First-principles data

tetragonal Pb3S2Se (space group I4/mmm), P_S, 1 in 10 by DFT (PBEsol) -> lattice constant a 4.219 Å, lattice parameter c 17.83 Å, mean distance between the dopant and its 6 nearest neighbours 2.894 Å, lattice volume change on a per-atom basis -0.696 %
orthorhombic TiPtSi (space group Pnma), (010) slab, 5.7 Å film by DFT (PBE) -> surface energy per unit area 2.2 J/m2